Calculated properties

Task: estimate the r²SCAN result for Mg at the Σ9 (111)/(-1-15)[1-10] ATGB of fcc Cu (substituting for Cu 1.2 Å from the boundary plane, one solute atom per 1.00 nm²) (remark: this method missed its lab check).
Answer: E$_{seg}$ relative to a substitutional site in bulk Cu (negative if bound) -0.35 eV